First-principles data

Crystal	Space group	System	Theory	Remark	Result
bare Ru(0001) surface	-	C atom (bonded to H and 2 C; one of 3 alike) of intact adsorbed benzene, coverage 0.99 per nm²	r2SCAN ΔSCF on r2SCAN+rVV10 geometries	its lab check passed, but had no case like this	E$_{B}$(C 1s) (E$_{F}$ = 0, calibrated to one experimental line) 284.52 eV
amorphous InGaZnO$_{4}$ with a low mass density of 5.24 g cm⁻³	-	Ga atom (bonded to 5 O; 3.59 Å from the defect) at interstitial H (charge -1; as a hydroxyl; nearest metals Zn at 2.4 Å, In at 2.7 Å, Zn at 2.8 Å, In at 2.9 Å and In at 2.9 Å)	r²SCAN	not checked against measurements; a learned potential made the glass; it may ionize in a larger cell; metals trap two of the electrons, and in HSE06 such forms are almost never as stable as charge +1; without the cell's charged background, about 0.2 eV higher per unit of positive charge; with the core hole its sign may differ	initial-state Ga 1s core-level binding energy shift relative to the Ga average in the defect-free film 0.47 eV; Ga 1s BE shift (initial state only, same atom, defective minus pristine) 0.01 eV
isolated slab with 2 metal-atom layers built from bulk P42/nmc HfO$_{2}$ in the (101) orientation	-	indexed on a 3.6 × 3.6 × 5.2 Å cell, with 4 H2O taken up on each face per 45 Å² cell	HSE06 on r2SCAN+rVV10 geometries	not checked against measurements; it may have no barrier to the lower form; only metastable	ΔE vs. bulk m-phase (P21/c) and free H$_{2}$O at 0 K 3.1 meV per cation
diamond cubic Si	Fd-3m	Ni on Si's site, charge -2, spin 1, about C3v symmetry, nucleus: Si with 1 Ni at 2.26 Å and 3 Si at 2.35 to 2.37 Å, 2.26 Å from the atom with the most spin, mean of 3 alike	HSE	-	spin density integrated over the atom's Voronoi cell 0.121 electrons; site-projected net spin of s character (PAW sphere) 0.015 electrons; p-orbital spin population in the atom's PAW sphere 0.028 electrons; d-orbital spin population in the atom's PAW sphere 0.002 electrons